PBE0 gives orthorhombic Ga3AsSb2 [No. 44] a calculated lowest direct bandgap of 1.340 eV.
SevenNet-l3i5 (machine-learned potential) predicts that tetragonal Sr3SnTi2O9 [No. 123] (remark: without LO-TO splitting) has a maximum zone-center phonon frequency (no LO-TO splitting) of 761 1/cm.